DFT results

[DFT (r2SCAN)] Ni3Sn4 in C2/m, Ni3Sn4-type structure, axes b < c < a, β = 105°, in shear on (100) along [010], other stresses relaxed: d(Ni–Sn) of the most stretched bond at shear strain γ = 0% = 2.611 Å, d(Ni–Sn) of the most stretched bond at shear strain γ = 1.4% = 2.623 Å, d(Ni–Sn) of the most stretched bond at shear strain γ = 3.5% = 2.643 Å, d(Ni–Sn) of the most stretched bond at shear strain γ = 7% = 2.681 Å, d(Ni–Sn) of the most stretched bond at shear strain γ = 10.5% = 2.723 Å, d(Ni–Sn) of the most stretched bond at shear strain γ = 14% = 2.769 Å